TiCoGe (space group Pnma, orthorhombic) was studied in HSE06, where its N(E) within ~0.4 eV of EF equals 0.455 states/eV per atom.
Al2SeSBrCl (space group Pm, monoclinic) (1 + 1 superlattice) was studied in rev-vdW-DF2, where its K0 equals 26 GPa.
Within HSE06, Ba2Zn4Si3Ge (space group Amm2) is found to have a formation energy of -0.4 eV atom⁻¹.
Mn3Fe3Co2 (space group P2_1/m, monoclinic) (2 + 2 superlattice) was studied in HSE12 (remark: doubtful: the average over energy may be far from the value at the Fermi level itself, and can even change the other way), where its N(E) within ~0.4 eV of EF equals 0.487 states/eV per atom.
Within PET-OMat-S (machine-learned potential), Y2PdAl (space group Amm2) is found to have a formation energy of -0.6 eV atom⁻¹.
Ag2CuNiIn4 (space group P-6m2, hexagonal) (2 + 2 superlattice) was studied in SOGGA, where its N(E) within ~0.4 eV of EF equals 0.404 states/eV per atom.
Co2Pt (space group Pnma, orthorhombic) was studied in r2SCAN (remark: doubtful: it includes the strain energy of another functional's geometry), where its formation energy equals -0.1 eV atom⁻¹.
Within rSCAN, SrLu2H8 (space group P4/mmm) (remark: doubtful: it includes the strain energy of another functional's geometry) is found to have a formation energy of -0.5 eV atom⁻¹.
Within SevenNet-l3i5 (machine-learned potential), Sc2HfTiRu2Co2 (space group P4mm, tetragonal) (1 + 1 superlattice) is found to have a cell volume per atom of 16 A^3/atom.
Ba2MoWO8 (space group I-4, tetragonal) (1 + 1 superlattice) was studied in HSE06, where its mass per unit volume equals 5.585 g cm⁻³, its average nearest-neighbor distance equals 1.937 Å, its a equals 5.642 Å, its unit-cell edge length c equals 12.75 Å, its mean bond length at the W site for 4-fold coordination equals 1.783 Å and its mean bond length at the Mo site for 4-fold coordination equals 1.762 Å.
Within PBEsol, RaN2 (space group C2/c, monoclinic) is found to have a formation energy of -0.5 eV atom⁻¹.
Within r2SCAN, Mo3Cd (space group Pm-3n, cubic) is found to have a mass per unit volume of 10.22 g cm⁻³, an average nearest-neighbor distance of 2.608 Å, an a of 5.066 Å and a mean bond length at the Cd site for 12-fold coordination of 2.832 Å.